First-principles data

- silicon (#227), Ta interstitial at the Lomer dislocation, Burgers vector 1/2⟨110⟩, line along ⟨110⟩, glide plane (001), core structure: 5/7 ring, one defect per 15.4 Å of line: HSE06 on r2SCAN geometries (remark: the same calculation in r2SCAN missed its lab check; the crystal between the cell's cores is strongly sheared) E_b to the dislocation (E_b > 0 attractive), E_F at midgap, q_core = -1, q_bulk = 0 1.47 eV, binding energy to the dislocation in charge state +1 (positive = attractive) 1.09 eV, binding energy to the dislocation in charge state 0 (positive = attractive) 1.32 eV, binding energy to the dislocation in charge state -1 (positive = attractive) 1.88 eV
- GaAs (F-43m), S on As's site at the As core of the 30° Shockley partial, Burgers vector 1/6⟨112⟩, line along ⟨110⟩, glide plane (111), core structure: glide set, with its core atoms paired along the line, one defect per 16.0 Å of line: dielectric-dependent r2SCAN hybrid on r2SCAN geometries (remark: the same calculation in r2SCAN missed its lab check in Si; includes the potential of a charged line, which depends on the cell) E_b to the dislocation (E_b > 0 attractive), E_F at midgap, q_core = -1, q_bulk = +1 0.95 eV
- Mo (Im-3m), interstitial O at the 1/2⟨111⟩ 71° mixed dislocation, Burgers vector 1/2⟨111⟩, line along ⟨111⟩, glide plane (110), one defect per 8.1 Å of line: GGA-PBEsol (remark: the same calculation in r2SCAN missed its lab check in other metals) defect–dislocation interaction energy, with attraction counted as positive 2.21 eV
- silicon carbide (#186), interstitial Si at the Si core of the Frank partial of vacancy type, 4H polytype, b = 1/4[0001], line direction ⟨11-20⟩, fault plane (0001), lowest-energy core found, one defect every 12.3 Å along the line: dielectric-dependent r2SCAN hybrid on r2SCAN geometries (remark: the same calculation in r2SCAN missed its lab check in Si; the core shifts or is rebuilt, so it depends on the defects' spacing) E_b to the dislocation (E_b > 0 attractive), E_F at midgap, q_core = +1, q_bulk = +2 5.92 eV
- gallium nitride (#186), Al replacing Ga at an edge-type threading dislocation with an a-type Burgers vector, Burgers vector 1/3⟨11-20⟩, line along [0001], glide plane (1-100), core structure: 8 ring, one defect per 10.4 Å of line: HSE06 on r2SCAN geometries (remark: the same calculation in r2SCAN missed its lab check in Si; the clean core has a lower form, which was corrected for; the core shifts or is rebuilt, so it depends on the defects' spacing) binding energy to the dislocation in charge state 0 (positive = attractive) 0.23 eV
- rhodium (#225), substitutional Mo on the Rh site at the 1/2⟨110⟩ 60° dislocation, b = 1/2⟨110⟩, line direction ⟨110⟩, slip plane (111), defect spacing of 8.0 Å along the line: GGA-PBEsol (remark: the same calculation in r2SCAN missed its lab check in other metals) defect–dislocation interaction energy, with attraction counted as positive 0.24 eV